DFT results

According to r2SCAN+rVV10, Cd2Sn2AsSb3 (C2) has a theoretical band gap of 0.00 eV.